{"formula": "thermal ALD of WSi2 on the Si-terminated (112) face of WSi2 in its tetragonal structure (W(C6H6)2 pulse then SiH4 pulse)", "case": "doses: 10 Pa for 2 s then 100 Pa for 10 s, with 5 s purges", "xc": "a mean-field microkinetic model on r2SCAN+rVV10//rev-vdW-DF2 (worse than guessing on published processes)", "remark": "this model missed its lab check; the model has no sink for the precursor's carbon, so any that stays limits growth; saturation is unsure, as dense layers rebuild the surface; no growth of WSi2, with solid SiC favoured; that may be false, as this functional puts deposition too far uphill", "net Si growth per cycle (300 °C) [atoms/nm²]": 0.00, "net W growth per cycle (300 °C) [atoms/nm²]": 0.00, "net Si growth per cycle (400 °C) [atoms/nm²]": 0.00, "net W growth per cycle (400 °C) [atoms/nm²]": 0.00}
{"formula": "thermal ALD of TiSi2 on Si-terminated C49-TiSi2(021) (axes a < c < b) from Ti(N(CH3)2)4, then SiHCl3, then H2", "case": "doses: 10 Pa for 2 s then 100 Pa for 10 s then 100 Pa for 10 s, with 5 s purges", "xc": "a mean-field microkinetic model on optB88-vdW//rev-vdW-DF2 (worse than guessing on published processes)", "remark": "this model missed its lab check; the model has no sink for the precursor's carbon, so any that stays limits growth; no growth of TiSi2, with solid Si3N4 favoured; that may be false, as this functional puts deposition too far uphill", "net Si growth per cycle (300 °C) [atoms/nm²]": -0.21, "net Ti growth per cycle (300 °C) [atoms/nm²]": -0.10}
{"formula": "TaBr5/SiH3Cl thermal ALD of TaSi2 (TaBr5 dosed first) on Si-terminated TaSi2(10-12)", "case": "doses: 10 Pa for 2 s then 100 Pa for 10 s, with 5 s purges", "xc": "a mean-field microkinetic model on r2SCAN+rVV10//rev-vdW-DF2 (worse than guessing on published processes)", "remark": "this model missed its lab check; some by-products' volatility is assumed; saturation is unsure, as dense layers rebuild the surface; no growth of TaSi2; that may be false, as this functional puts deposition too far uphill; not yet steady", "net Si growth per cycle (100 °C) [atoms/nm²]": 0.00, "net Ta growth per cycle (100 °C) [atoms/nm²]": 0.00}